Calculated properties

- rhombohedral FeBiO3 (R3c): HSE06 scattering efficiency of the strongest Raman line above 50 cm⁻¹ in HSE06 799.8 10⁻⁹ per cm and steradian, scattering efficiency of all the Raman lines above 50 cm⁻¹, longitudinal ones aside, in HSE06 3056.8 10⁻⁹ per cm and steradian, share of the strongest Raman line in the spectrum's area, in HSE06 26 %, highest vibration at Γ, without the longitudinal shift, in HSE06 674 cm⁻¹; vs measured: highest zone-centre phonon 525 cm⁻¹ (rhombohedral R3c, bulk sample, E mode, Raman spectroscopy)